crystal; case; functional; remark; ¹⁷O quadrupolar coupling constant C_Q [MHz]
amorphous InGaZnO4 (cooled at 270 K/ps); "O atom (bonded to 2 Ga and 1 Zn; 2.78 Å from the defect) at an O vacancy holding one H (charge +1; as H on metal; the missing O was bonded to 1 Ga and 3 Zn; nearest metals Ga at 1.8 Å, Zn at 2.1 Å, Zn at 2.3 Å, Zn at 2.8 Å and Zn at 2.9 Å)"; LAK on r2SCAN geometries; "such values missed their lab check; a learned potential made the glass"; 4.32